{"compound": "Ag2LiPS4", "space_group": "I-42m, tetragonal", "method": "r2SCAN shifted to the HSE06 gap", "photon energy at which the direct absorption coefficient reaches 1 μm⁻¹ [eV]": 3.03, "theoretical optical absorption onset relative to E_g [eV]": 0.27, "photon energy at which the direct absorption coefficient reaches 10 μm⁻¹ [eV]": 3.73, "α_direct at λ = 589 nm [per μm]": 0.00, "ideal solar cell efficiency η (thickness L = 0.5 μm, direct absorption) [%]": 3.8}